{"formula": "amorphous SiO2 surface with an OH density of 4.1 nm⁻²", "case": "reaction O-H* + HfCl4 → O-HfCl3* + HCl at a full inhibitor layer of CF3COOH (bound by CF3COOH + OH* → C2O2F3* + H2O; 3.4 per nm²), A = 1.45 nm² per cell", "xc": "r²SCAN+rVV10", "remark": "one patch of a glass that a learned potential made; the slab has a lower form", "length of the reacting H–Cl bond in the transition-state structure [Å]": 1.33, "length of the reacting Hf–O bond in the transition-state structure [Å]": 2.16, "length of the reacting O–H bond in the transition-state structure [Å]": 1.72, "length of the reacting Hf–Cl bond in the transition-state structure [Å]": 2.76}
{"formula": "amorphous Al2O3 surface with an OH density of 7.2 nm⁻²", "case": "reaction O-H* + MoO2Cl2 → O-MoO2Cl* + HCl at a full inhibitor layer of phenol (bound by phenol + OH* → C6H5O* + H2O; 3.6 per nm²), less one molecule per cell,, A = 1.11 nm² per cell", "xc": "r²SCAN+rVV10", "remark": "one patch of a glass that a learned potential made; the slab has a lower form", "length of the reacting H–Cl bond in the transition-state structure [Å]": 1.42, "length of the reacting Mo–O bond in the transition-state structure [Å]": 1.90, "length of the reacting O–H bond in the transition-state structure [Å]": 1.43, "length of the reacting Mo–Cl bond in the transition-state structure [Å]": 2.69}